Simulation summary

Compound & Space group & Functional & Energy relative to the composition-weighted average of InAl4AsSb4 and InAl4AsP4 in their Imm2 forms [meV per atom] \\
\hline
Al4InAsSb2P2 & Imm2 & HSE06 hybrid DFT & 41.36 \\